DFT results

Calculations on NbCoAl2 in P4/mmm with r²SCAN+SOC yield a m_L(Co) with spins along the a direction of 0.024 μ_B.
With r²SCAN+SOC, we obtain for rhombohedral ZrV2Fe9 intermetallic in R-3m, no. 166 an orbital magnetic moment of zirconium with spins along c of -0.020 μ_B and a m_L(Zr) with spins along the a direction of -0.012 μ_B.